DFT results

Within DFT-r2SCAN, Ge3C (R3m) (-2.25% uniaxial strain along [11-20], other dimensions held) is found to have an average nearest-neighbor distance of 2.108 Å, a minimum first-shell coordination distance d_min of C of 1.988 Å and a maximum first-shell bond length around carbon of 2.179 Å. Within DFT-PBEsol, AlPS2Se2 (P1, No. 1) is found to have an atomic volume of 23.8 Å³ per atom.